r²SCAN run on Ni2GaP (#14) finished: bare intraband plasma frequency ħω_p = 3.97 eV, smallest principal Drude plasma energy ħω_p = 3.62 eV, lowest plasmon energy = 20.13 eV, percentage of solar radiation absorbed by an opaque slab = 44 %, T_lum (film thickness 10 nm) = 24 %, spectral extent of optical hyperbolicity = 0.00 eV
r²SCAN run on Y2MnRh3Ge4 (#115) finished: Y 4d contribution to N(EF) in states per eV per Y atom = 0.60, Mn 3d contribution to N(EF) in states per eV per Mn atom = 0.47, Rh 4d contribution to N(EF) in states per eV per Rh atom = 0.50, Ge 4s contribution to N(EF) in states per eV per Ge atom = 0.029, Ge 4p contribution to N(EF) in states per eV per Ge atom = 0.35
r²SCAN run on Ca2Ir2Al (#15) finished: principal EFG component Vzz at the Ca site = 3.82 ×10²¹ V/m², quadrupole asymmetry parameter for calcium = 0.81, unsigned quadrupole coupling constant (QCC) of Ca = 3.77 MHz, highest nuclear quadrupole resonance frequency of calcium = 0.752 MHz, principal EFG component Vzz at the Al site = -3.43 ×10²¹ V/m², quadrupole asymmetry parameter for aluminum = 0.66
r2SCAN+rVV10 shifted to the HSE06 gap run on IrICl2 (#2) finished: calculated onset–gap separation (E_onset − E_gap) = 0.18 eV, direct-transition absorption onset at α = 10 × 10⁴ cm⁻¹ = 3.10 eV, linear absorption coefficient (direct transitions, 589 nm) = 0.00 per μm, maximum theoretical PV efficiency for a 0.5-micrometer-thick absorber (direct absorption only) = 6.8 %
r²SCAN run on AgAuCr2Se4 (#187) finished: ratio of bulk to shear moduli (K/G) = 3.72, longitudinal sound velocity = 3.67 km s⁻¹, transverse acoustic velocity = 1.64 km s⁻¹, Debye sound velocity vD = 1.85 km s⁻¹, θ_Debye = 194 K, minimum lattice thermal conductivity κ_min = 0.48 W m-1 K-1
r²SCAN run on MnPd5S (#123) finished: G = 49.8 GPa, tensile modulus = 135 GPa, Poisson ratio (ν) = 0.36, density ρ = 9.68 g/cm3, bulk modulus −V(∂P/∂V) = 156 GPa, Ranganathan–Ostoja-Starzewski anisotropy index = 0.37
r2SCAN+U run on NaCeIn2Br6 (#146) finished: average Na Bader charge = 0.88 e, average Ce Bader charge = 1.99 e, average In Bader charge = 0.76 e, average Br Bader charge = -0.73 e
r²SCAN run on Pt5Cu3 (#65) finished: formation enthalpy = -0.14 eV/atom
r²SCAN run on Sr2Mn2P2N (#12) finished: formation enthalpy = -1.06 eV/atom
HSE run on SrAg2Sb2 (#129) finished: calculated band gap = 0.00 eV
r²SCAN run on Mg2MnTiN4 (P2/m) finished: nearest-neighbour Mn–N distance = 2.04 Å, nearest-neighbour Ti–N distance = 2.06 Å, nearest-neighbour Mg–N distance = 2.16 Å
r²SCAN run on RhAu8 (#139) finished: real part of the dielectric function at 633 nm = -12, ε2 at 633 nm = 15